[r2SCAN+rVV10] Hf2PTe2 (P-3m1, no. 164): V/N = 25 Å3/atom